Task: estimate the HSE06 result for AlB3P4 [Pmm2].
Answer: calculated direct band gap 0.812 eV

Task: estimate the r2SCAN0+D4 result for HgZnSeTe [R3m].
Answer: calculated direct band gap 1.308 eV